Computed values

1. Zn3Au2Y in No. 12: r2SCAN electrons per atom (filled shells, Y 4d) 2.3, band centre from the Fermi level (filled shells, Y 4d) -2.46 eV, electrons per atom (filled shells, Au 5d) 9.7, band centre from the Fermi level (filled shells, Au 5d) -5.10 eV, electrons per atom (filled shells, Zn 3d) 10, band centre from the Fermi level (filled shells, Zn 3d) -7.63 eV
2. SrCd2 in Imma: r2SCAN electrons per atom (filled shells, Cd 4d) 10, band centre from the Fermi level (filled shells, Cd 4d) -9.00 eV
3. NbAgS3 in No. 63: r2SCAN electrons per atom (filled shells, Ag 4d) 9.8, band centre from the Fermi level (filled shells, Ag 4d) -3.82 eV, electrons per atom (filled shells, Nb 4d) 3.8, electrons per atom (filled shells, S 3p) 4.5, band centre from the Fermi level (filled shells, S 3p) -3.71 eV
4. TlNaRb2Br4 in No. 10: r²SCAN+rVV10 electrons per atom (filled shells, Rb 4p) 6.0, band centre from the valence band top (filled shells, Rb 4p) -9.76 eV, electrons per atom (filled shells, Tl 6s) 2.0, band centre from the valence band top (filled shells, Tl 6s) -3.28 eV, electrons per atom (filled shells, Tl 6p) 0.9, electrons per atom (filled shells, Br 4p) 5.7
5. Ni2Rh4IrPt in P4/mmm: r2SCAN electrons per atom (filled shells, Pt 5d) 8.9, band centre from the Fermi level (filled shells, Pt 5d) -3.95 eV
6. Rb2BiWO8P in No. 73: r2SCAN electrons per atom (filled shells, W 5d) 3.2, band centre from the valence band top (filled shells, W 5d) -3.67 eV, electrons per atom (filled shells, P 3p) 1.0, band centre from the valence band top (filled shells, P 3p) -4.68 eV, electrons per atom (filled shells, O 2p) 5.0, band centre from the valence band top (filled shells, O 2p) -2.30 eV
7. Y3Mg2Pd4 in C2/m: r2SCAN electrons per atom (filled shells, Y 4d) 2.0, band centre from the Fermi level (filled shells, Y 4d) -2.16 eV, electrons per atom (filled shells, Pd 4d) 9.4, band centre from the Fermi level (filled shells, Pd 4d) -3.35 eV
8. GaIn8La2 in No. 123: r2SCAN electrons per atom (filled shells, In 5p) 1.7, band centre from the Fermi level (filled shells, In 5p) -2.89 eV, electrons per atom (filled shells, Ga 4s) 1.1, band centre from the Fermi level (filled shells, Ga 4s) -6.55 eV, electrons per atom (filled shells, Ga 4p) 2.1, band centre from the Fermi level (filled shells, Ga 4p) -4.14 eV
9. GaTa3N in No. 63: r2SCAN electrons per atom (filled shells, N 2p) 4.0, band centre from the Fermi level (filled shells, N 2p) -6.70 eV
10. Mn4CoCuS8 in No. 216: r2SCAN electrons per atom (filled shells, S 3p) 4.8, band centre from the Fermi level (filled shells, S 3p) -3.88 eV
11. RhCaLiF6 in No. 163: r2SCAN electrons per atom (filled shells, Rh 4d) 7.1, band centre from the valence band top (filled shells, Rh 4d) -1.76 eV, electrons per atom (filled shells, F 2p) 5.7, band centre from the valence band top (filled shells, F 2p) -4.18 eV
12. PdBaO2 in No. 63: r2SCAN electrons per atom (filled shells, Ba 5p) 5.9, band centre from the valence band top (filled shells, Ba 5p) -11.83 eV, electrons per atom (filled shells, Pd 4d) 8.6, band centre from the valence band top (filled shells, Pd 4d) -2.33 eV, electrons per atom (filled shells, O 2p) 5.1, band centre from the valence band top (filled shells, O 2p) -3.15 eV
13. SnY4SbN in No. 63: r²SCAN+rVV10 electrons per atom (filled shells, Sb 5s) 1.5, band centre from the Fermi level (filled shells, Sb 5s) -10.14 eV, electrons per atom (filled shells, Sb 5p) 3.8, band centre from the Fermi level (filled shells, Sb 5p) -3.34 eV, electrons per atom (filled shells, N 2p) 4.1, band centre from the Fermi level (filled shells, N 2p) -3.99 eV
14. Bi6IrCo in No. 12: r²SCAN+rVV10 electrons per atom (filled shells, Bi 6p) 3.2, band centre from the Fermi level (filled shells, Bi 6p) -2.72 eV
15. PbTl4Cl6 in No. 167: r²SCAN+rVV10 electrons per atom (filled shells, Cl 3p) 5.4, band centre from the valence band top (filled shells, Cl 3p) -1.97 eV
16. Mo7Hf in No. 229: r2SCAN electrons per atom (filled shells, Hf 5d) 3.1, band centre from the Fermi level (filled shells, Hf 5d) -2.31 eV, electrons per atom (filled shells, Mo 4d) 5.2, band centre from the Fermi level (filled shells, Mo 4d) -2.54 eV